Zr5Si3 (I4/mcm) by r2SCAN -> electrons per atom (filled shells, Zr 4d) 3.1, band centre from the Fermi level (filled shells, Zr 4d) -1.75 eV, electrons per atom (filled shells, Si 3p) 3.0, band centre from the Fermi level (filled shells, Si 3p) -2.77 eV
In$_8$Mg$_3$Sr$_3$ (Immm) by r2SCAN -> electrons per atom (filled shells, In 5s) 1.3, band centre from the Fermi level (filled shells, In 5s) -5.73 eV, electrons per atom (filled shells, In 5p) 2.6, band centre from the Fermi level (filled shells, In 5p) -2.56 eV